DFT results

Rh2(bicyclopentanedicarboxylate)(difluoroterephthalate)(tetrazine) / PBE-D3 / CF4 binding strength: 19.1 kJ/mol / NF3 binding strength: 17.7 kJ/mol / calculated density: 1.01 g cm⁻³ / PLD: 4.8 Å